Formula; Space group; System; experiment; Functional; Remark; Result
Nb3Si; Pmmn; -; -; TPSS; -; "optical reflectivity at a wavelength of 589 nm 60.46 %; n at 589 nm 3.558; imaginary part of the refractive index at 589 nm 3.901; n at 193 nm 1.493; imaginary part of the refractive index at 193 nm 2.624"
cubic W6SnPb; Pm-3; superlattice with 1/1 periodicity; -; WC; -; "optical reflectivity at a wavelength of 589 nm 56.79 %; n at 589 nm 4.447; imaginary part of the refractive index at 589 nm 3.391; n at 193 nm 2.030; imaginary part of the refractive index at 193 nm 2.346"
BaGe2; P-3m1; -; -; PBEsol; -; "optical reflectivity at a wavelength of 589 nm 47.35 %; n at 589 nm 3.863; imaginary part of the refractive index at 589 nm 2.387; n at 193 nm 0.616; imaginary part of the refractive index at 193 nm 2.049"
tetragonal ZrTaNbN; P4mm; superlattice with 1/1 periodicity; -; PBEsol; -; "optical reflectivity at a wavelength of 589 nm 59.05 %; n at 589 nm 2.713; imaginary part of the refractive index at 589 nm 3.565; n at 193 nm 1.609; imaginary part of the refractive index at 193 nm 2.455"
hexagonal Nb2SiC; P63/mmc; -; -; r2SCAN; -; "optical reflectivity at a wavelength of 589 nm 60.79 %; n at 589 nm 3.562; n at 193 nm 2.176; imaginary part of the refractive index at 193 nm 2.555"
hexagonal trinickel carbide; P6322; -; -; PBEsol; doubtful; "optical reflectivity at a wavelength of 589 nm 46.08 %; n at 589 nm 2.760; imaginary part of the refractive index at 589 nm 2.517; n at 193 nm 1.309; imaginary part of the refractive index at 193 nm 1.619"
trigonal Hg3ZnSe2Te2; P3m1; -; -; SCAN; -; "optical reflectivity at a wavelength of 589 nm 31.91 %; n at 589 nm 3.414; imaginary part of the refractive index at 589 nm 0.756; n at 193 nm 1.716; imaginary part of the refractive index at 193 nm 2.065"
hexagonal SrAuAs; P63/mmc; -; -; optPBE-vdW; -; "optical reflectivity at a wavelength of 589 nm 51.23 %; n at 589 nm 4.222; imaginary part of the refractive index at 589 nm 2.713; n at 193 nm 1.557; imaginary part of the refractive index at 193 nm 1.669"
tetragonal ZrNb2N; P4/nmm; -; -; AM05; -; "optical reflectivity at a wavelength of 589 nm 60.20 %; n at 589 nm 2.708; imaginary part of the refractive index at 589 nm 3.669; n at 193 nm 1.519; imaginary part of the refractive index at 193 nm 2.265"
monoclinic Th2CuAgAsPO2; Pm; superlattice with 2/2 periodicity; -; PBEsol; -; "optical reflectivity at a wavelength of 589 nm 45.58 %; n at 589 nm 4.562; imaginary part of the refractive index at 589 nm 1.612; n at 193 nm 2.205; imaginary part of the refractive index at 193 nm 1.863"
rock-salt CdTe; Fm-3m; -; CdTe (F-43m): refractive index = 2.67 (infrared); r²SCAN-L; -; "optical reflectivity at a wavelength of 589 nm 41.11 %; n at 589 nm 4.303; imaginary part of the refractive index at 589 nm 1.051; n at 193 nm 1.719; imaginary part of the refractive index at 193 nm 1.361"
orthorhombic MnFeCoGa; Pmm2; superlattice with 2/2 periodicity; -; r2SCAN; doubtful: the cell may not be fully relaxed; "optical reflectivity at a wavelength of 589 nm 49.19 %; n at 589 nm 2.876; imaginary part of the refractive index at 589 nm 2.760; n at 193 nm 1.639; imaginary part of the refractive index at 193 nm 1.849"
monoclinic MnPtSe2S2; P21/m; superlattice with 2/2 periodicity; -; r²SCAN+rVV10; -; "optical reflectivity at a wavelength of 589 nm 43.60 %; n at 589 nm 3.633; imaginary part of the refractive index at 589 nm 2.074; n at 193 nm 1.676; imaginary part of the refractive index at 193 nm 1.188"
Fe3C; P6322; -; -; PBEsol; doubtful; "optical reflectivity at a wavelength of 589 nm 56.99 %; n at 589 nm 2.889; imaginary part of the refractive index at 589 nm 3.427; imaginary part of the refractive index at 193 nm 2.355"
Sr2SiGeO6; P4/mmm; 1 + 1 superlattice; -; BEEF-vdW; -; "optical reflectivity at a wavelength of 589 nm 13.82 %; n at 589 nm 2.163; imaginary part of the refractive index at 589 nm 0.189; n at 193 nm 2.475; imaginary part of the refractive index at 193 nm 0.249"
Ti4Mn3Rh; P4/mmm; -; -; LAK; -; "optical reflectivity at a wavelength of 589 nm 52.46 %; n at 589 nm 4.520; imaginary part of the refractive index at 589 nm 2.749; n at 193 nm 0.822; imaginary part of the refractive index at 193 nm 2.591"
tetragonal ZrTa2N; P4/nmm; -; -; LDA; -; "optical reflectivity at a wavelength of 589 nm 53.38 %; n at 589 nm 2.460; imaginary part of the refractive index at 589 nm 3.022; n at 193 nm 1.583; imaginary part of the refractive index at 193 nm 2.293"
CdHgSn2Se2; Pmma; 2 + 2 superlattice; -; PBEsol; -; "optical reflectivity at a wavelength of 589 nm 63.60 %; imaginary part of the refractive index at 589 nm 4.354; n at 193 nm 0.819; imaginary part of the refractive index at 193 nm 1.573"
tetragonal NiZnGa; P42/mmc; -; -; PBEsol; -; "optical reflectivity at a wavelength of 589 nm 40.39 %; n at 589 nm 2.009; imaginary part of the refractive index at 589 nm 2.104; n at 193 nm 1.048; imaginary part of the refractive index at 193 nm 2.049"
orthorhombic CdHgOTe; I212121; superlattice with 1/1 periodicity; -; PBEsol; -; "optical reflectivity at a wavelength of 589 nm 37.31 %; n at 589 nm 2.971; imaginary part of the refractive index at 589 nm 1.785; n at 193 nm 1.496; imaginary part of the refractive index at 193 nm 1.843"
tetragonal Sc2Ti2GaGe; P4mm; superlattice with 1/1 periodicity; -; PBEsol; -; "optical reflectivity at a wavelength of 589 nm 53.11 %; n at 589 nm 2.917; imaginary part of the refractive index at 589 nm 3.089; n at 193 nm 1.760; imaginary part of the refractive index at 193 nm 2.416"
ScN; P42/mnm; -; ScN (Fm-3m): refractive index = 2.46; G0W0+BSE; -; "optical reflectivity at a wavelength of 589 nm 19.32 %; n at 589 nm 2.569"
hexagonal ordered Zr0.5Ti0.5Te; P-6m2; superlattice with 2/2 periodicity; -; r2SCAN; -; "optical reflectivity at a wavelength of 589 nm 45.08 %; n at 589 nm 3.327; imaginary part of the refractive index at 589 nm 2.346; n at 193 nm 1.820; imaginary part of the refractive index at 193 nm 2.192"
tetragonal HgCu2SbS4; I-42m; -; -; WC; -; "optical reflectivity at a wavelength of 589 nm 36.33 %; n at 589 nm 3.313; imaginary part of the refractive index at 589 nm 1.487; n at 193 nm 1.873; imaginary part of the refractive index at 193 nm 2.004"